Computed values

FeZn<sub>8</sub> (I4/mmm) / r²SCAN / ⟨V<sub>Bader</sub>⟩(Fe): 13.2 Å^3 / ⟨V<sub>Bader</sub>⟩(Zn): 13.7 Å^3
Pt<sub>8</sub>Cu<sub>3</sub>B<sub>2</sub> (C2/m) / r²SCAN / ρλ product along the least favorable axis: 16.3 ×10⁻¹⁶ Ω m²
RbScSnBr<sub>6</sub> (P312) / r²SCAN+rVV10 / hole effective mass in the ab plane: 6.2 m₀ / m<sub>h</sub>* (∥ c): 7.2 m₀
MgIr<sub>2</sub>Ga<sub>3</sub> (Cmmm) / r²SCAN / 5d-projected electron count per Ir site in the occupied bands: 8.2 / band center ε_5d − E<sub>F</sub> of occupied Ir states: -3.47 eV / 4s-projected electron count per Ga site in the occupied bands: 1.1 / band center ε_4s − E<sub>F</sub> of occupied Ga states: -7.60 eV / 4p-projected electron count per Ga site in the occupied bands: 2.1 / band center ε_4p − E<sub>F</sub> of occupied Ga states: -4.43 eV
Nb<sub>2</sub>WMo<sub>8</sub> (C2/m) / r²SCAN / stiffness coefficient c<sub>11</sub>: 455 GPa / stiffness coefficient c<sub>12</sub>: 154 GPa / stiffness coefficient c<sub>13</sub>: 162 GPa / stiffness coefficient c<sub>22</sub>: 468 GPa / stiffness coefficient c<sub>23</sub>: 153 GPa / stiffness coefficient c<sub>33</sub>: 458 GPa
AgInF<sub>6</sub> (R-3) / r²SCAN / V/N: 13.9 Å3/atom
Ba<sub>2</sub>Sb<sub>2</sub>As (Immm) / r²SCAN+rVV10 / density of states at the Fermi level with spin-orbit coupling: 0.42 per eV per atom
LiCd<sub>4</sub>F<sub>10</sub> (C2/m) / r²SCAN / 4d-projected electron count per Cd site in the occupied bands: 10 / Cd 4d-band center vs. VBM (occupied states): -4.56 eV / 2p-projected electron count per F site in the occupied bands: 5.7 / F 2p-band center vs. VBM (occupied states): -1.64 eV
Tl<sub>2</sub>SrPu<sub>3</sub>O<sub>12</sub> (P-1) / r²SCAN+U / spin contribution to the total magnetic moment with SOC: 1.87 μB per formula unit
lanthanum zinc pentaborate (LaZnB<sub>5</sub>O<sub>10</sub>) (P2<sub>1</sub>/c) / r²SCAN / ⟨V<sub>Bader</sub>⟩(La): 17.2 Å^3 / ⟨V<sub>Bader</sub>⟩(Zn): 9.5 Å^3 / ⟨V<sub>Bader</sub>⟩(B): 1.3 Å^3 / ⟨V<sub>Bader</sub>⟩(O): 12.6 Å^3
SrRh<sub>4</sub>Sb<sub>2</sub> (P4<sub>2</sub>/mnm) / r²SCAN / reflectance at a wavelength of 450 nm: 53 % / reflectance at a wavelength of 550 nm: 60 % / reflectance at a wavelength of 633 nm: 64 % / reflectance at a wavelength of 650 nm: 64 %
KU3O9 (Cmmm) / r²SCAN+U / n-type DOS effective mass: 18 m₀ / effective density of states for electrons at T = 300 K: 1.9e+21 per cm³ / energy separation to the next conduction band of the same spin: 0.00 eV / hole density-of-states effective mass: 28 m₀ / effective valence band density of states (300 K): 3.8e+21 per cm³ / VB1–VB2 splitting in the spin channel of the VBM: 0.77 eV
Sc4IrPd3 (P4/mmm) / r²SCAN / interband contribution to ε<sub>2</sub> at 0.5 eV: 47 / interband contribution to ε<sub>2</sub> at 0.75 eV: 27 / interband contribution to ε<sub>2</sub> at 1 eV: 22 / interband contribution to ε<sub>2</sub> at 1.25 eV: 13 / interband contribution to ε<sub>2</sub> at 1.5 eV: 9.4 / interband contribution to ε<sub>2</sub> at 2 eV: 7.5
AgAuTe (C2/m) / r²SCAN+rVV10 / ρλ product along the least favorable axis: 88.0 ×10⁻¹⁶ Ω m²
Cd<sub>4</sub>BeTe<sub>5</sub> (I-4) / GW (G0W0@r²SCAN) / calculated band gap: 2.23 eV
BaPd<sub>3</sub>Te<sub>2</sub> (C2/m) / r²SCAN / Ba 5d contribution to N(E<sub>F</sub>) in states per eV per Ba atom: 0.24 / Pd 4d contribution to N(E<sub>F</sub>) in states per eV per Pd atom: 0.45 / Te 5s contribution to N(E<sub>F</sub>) in states per eV per Te atom: 0.021 / Te 5p contribution to N(E<sub>F</sub>) in states per eV per Te atom: 0.50
ZrGeTe<sub>3</sub> (Pnma) / r²SCAN+rVV10 / average Bader charge of Zr: 1.77 e / average Bader charge of Ge: 0.43 e / average Bader charge of Te: -0.73 e
KTl(CN)4 (I41/a) / r²SCAN / electron effective mass in the ab plane: 3.3 m₀ / m<sub>e</sub>*[001]: 5.4 m₀
YFeIrSi2 (I-4m2) / r²SCAN / calculated band gap: 0.00 eV
yttrium pyrogermanate (Y<sub>2</sub>Ge<sub>2</sub>O<sub>7</sub>) (C2/m) / r²SCAN / VB1–VB2 splitting: 0.03 eV
Bi<sub>3</sub>ScO<sub>6</sub> (R-3) / r²SCAN / stiffness coefficient c<sub>15</sub>: -5.5 GPa
CsNH2 (P1) / r²SCAN / calculated band gap: 2.34 eV
CaAgRuF<sub>6</sub> (P4<sub>2</sub>nm) / r²SCAN / opposite-spin valence band edge below the VBM: 0.40 eV / energy of the other spin channel's band edge above the conduction band minimum: 1.22 eV
Y<sub>2</sub>InSn (P2<sub>1</sub>/m) / r²SCAN / average Bader charge of Y: 1.55 e / average Bader charge of In: -1.42 e / average Bader charge of Sn: -1.69 e
Zr2AgIn (P4/mmm) / r²SCAN / formation energy per atom: -0.22 eV/atom
Ca2H2(CN2) (P-3m1) / r²SCAN / ⟨V<sub>Bader</sub>⟩(Ca): 13.1 Å^3 / ⟨V<sub>Bader</sub>⟩(C): 7.7 Å^3 / ⟨V<sub>Bader</sub>⟩(N): 19.3 Å^3 / ⟨V<sub>Bader</sub>⟩(H): 12.5 Å^3
Cs2ZnBr4 (P21/m) / r²SCAN+rVV10 / electron band mass: 0.40 m₀
rhodium monotelluride (RhTe) (P2<sub>1</sub>/c) / r²SCAN / stiffness coefficient c<sub>46</sub>: 11.5 GPa
Rb4La3CeS8 (R-3m) / r²SCAN+rVV10 shifted to the HSE06 gap / static index of refraction (electronic only): 1.97 / optical permittivity ε<sub>opt</sub>: 3.90 / n at 589 nm: 2.02 / long-wavelength birefringence: 0.084 / birefringence value (Δn) at λ = 589 nm: 0.095 / Abbe number: 28
CsCu2VBr8 (C2/m) / r²SCAN+rVV10 / formation energy per atom: -0.87 eV/atom
Ba<sub>2</sub>BiMgS<sub>5</sub> (Cmc2<sub>1</sub>) / r²SCAN+rVV10 / stiffness coefficient c<sub>11</sub>: 86.7 GPa / stiffness coefficient c<sub>12</sub>: 31.2 GPa / stiffness coefficient c<sub>13</sub>: 39.7 GPa / stiffness coefficient c<sub>22</sub>: 61.6 GPa / stiffness coefficient c<sub>23</sub>: 34.1 GPa / stiffness coefficient c<sub>33</sub>: 51.5 GPa
Zr<sub>3</sub>PdZn<sub>8</sub> (R3m) / r²SCAN / stiffness coefficient c<sub>11</sub>: 202 GPa / stiffness coefficient c<sub>12</sub>: 84.2 GPa / stiffness coefficient c<sub>13</sub>: 77.5 GPa / stiffness coefficient c<sub>33</sub>: 204 GPa / stiffness coefficient c<sub>44</sub>: 61.7 GPa / stiffness coefficient c<sub>14</sub>: -5.6 GPa